Calculated properties

CuMoO4-III, (010) biaxial strain, ε = -4.5% / DFT-r2SCAN (remark: not the ground state) / out-of-plane strain ε⊥ for the (010) orientation 4.217 %
Mg-Y-Sc-Ir compound Mg4YSc3Ir2 [Amm2], (010) biaxial strain, ε = -0.75% / DFT-r2SCAN / out-of-plane strain ε⊥ for the (010) orientation 0.873 %
LiCuGa2Se2S2 [C2], (010) biaxial strain, ε = +2.4% / DFT-HSE06 / out-of-plane strain ε⊥ for the (010) orientation -2.770 %
monoclinic wolframite-type CuWO4, (010) biaxial strain, ε = +1% / DFT-HSE06 (remark: not the ground state; doubtful: two programs disagree under PBEsol) / out-of-plane strain ε⊥ for the (010) orientation -0.771 %
Bi5SbWO12 [P1], (010) biaxial strain, ε = +4.5% / DFT-r2SCAN / out-of-plane strain ε⊥ for the (010) orientation -2.318 %
V2Ni [Fmmm], +1% biaxial strain in the (010) plane / DFT-r2SCAN / out-of-plane strain ε⊥ for the (010) orientation -1.189 %
Te2SeSO8 [Cm], (010) biaxial strain, ε = +3% / DFT-r2SCAN / out-of-plane strain ε⊥ for the (010) orientation -0.245 %